Computed values

r2SCAN+rVV10 gives the (010) surface of ThSn2N (space group Cmcm) a surface formation energy of 0.61 J/m^2.

phonons alone in PBEsol, at 300 K predicts that Na4Pd2O (space group P4/nmm) has an electron λ_mfp(300 K) of 22.6 nm.